* amorphous multicomponent oxide with In, Ga and Zn cations in a mole ratio of 3:2:1, Ga atom (bonded to 4 O at 1.82 to 1.87 Å) (the higher in coupling of 2 such), no defects, quench #6: r²SCAN with semicore states (remark: such values missed their lab check; a learned potential made the glass) ⁷¹Ga C_Q 21.8 MHz
* amorphous Ga-Zn oxide (Ga:Zn = 1:1), Ga atom (bonded to 4 O; 3.72 Å from the defect) at interstitial H (charge -1; as H on metal; nearest metals Zn at 1.7 Å, Ga at 1.8 Å, Zn at 3.1 Å, Zn at 3.2 Å and Ga at 3.2 Å): HSE06 on r²SCAN geometries (remark: such values missed their lab check; a learned potential made the glass; usually not the lowest form at this charge) ⁷¹Ga C_Q 27.9 MHz
* amorphous In-Ga oxide (In:Ga = 1:5), Ga atom (neighbours O at 1.88, 1.90, 1.94, 1.95 and 1.96 Å; nearest metal Ga at 2.91 Å; 2.62 Å from the defect) at interstitial H (charge +1; as a hydroxyl; nearest metals Ga at 2.3 Å, Ga at 2.5 Å, Ga at 2.6 Å, Ga at 2.7 Å and Ga at 2.9 Å): LAK on r²SCAN geometries (remark: such values missed their lab check; a learned potential made the glass) ⁷¹Ga C_Q 20.4 MHz, asymmetry ηQ of the quadrupole coupling tensor 0.35
* InGaZnO₄ in the amorphous state, Ga atom (bonded to 4 O; 3.67 Å from the defect) at an O vacancy with one H 2.2 Å away (charge -1; as H on metal; the missing O was bonded to 1 In, 1 Ga and 1 Zn; the metals nearest to the vacant site are In at 1.6 Å, Ga at 1.7 Å, Zn at 2.5 Å, Zn at 2.7 Å and Ga at 3.7 Å): LAK on r²SCAN geometries (remark: such values missed their lab check; a learned potential made the glass; metals trap two of the electrons, and in HSE06 such forms are almost never as stable as charge +1) ⁷¹Ga C_Q -13.2 MHz